First-principles data

According to PBEsol, titanium(IV) oxide-II has a mh* (harmonic average over directions) of 1.463 m_0. Measurements on TiO2 (anatase, I41/amd) find a hole mass of 0.8 m_e (298 K).
According to HSE06, scandium oxysulphide (space group I4/mmm) has a calculated direct band gap of 3.486 eV.
At the PBE+D3(BJ) level, magnesium metagermanate (space group P4mm) shows a formation energy per atom of -1.91 eV per atom. In the lab, MgGeO3 (phase not stated) shows a formation enthalpy of -1208.3 kJ/mol (298 K).
At the PBEsol level, Pt₂Zn₃ (space group P6₃/mmc) shows a formation energy per atom of -0.23 eV per atom.